Calculated properties

CsAlSbI7 (space group P3m1)
functional: G₀W₀@r2SCAN (with r2SCAN's spin-orbit coupling added)
calculated minimum direct band gap (G0W0+SOC): 2.86 eV
lowest direct bandgap relative to the fundamental bandgap (one-shot GW with spin-orbit interaction): 0.00 eV

CaO (space group F-43m)
functional: r2SCAN+rVV10
net magnetization: 0.00 μB per atom

Mg2In (space group I41/amd)
functional: PBEsol
formation energy from the elements: -0.11 eV atom⁻¹

CaCu2HgCl6 (space group R-3), temperature: 300
functional: PET-OMAD, anharmonic (SCPH), static frequency at 300 K (on a structure that the potential relaxed and DFT didn't)
static frequency of the lowest-lying zone-centre optic mode at 300 K by SCPH with a machine-learning interatomic potential: 38 cm^-1